First-principles data

Within r2SCAN+rVV10 with the gap of HSE06, with independent particles, Fe2RuTe3Se3 (space group No. 31) is found to have a film's extinction coefficient k at 365 nm of 2.50 and a film's refractive index n at 365 nm of 4.01.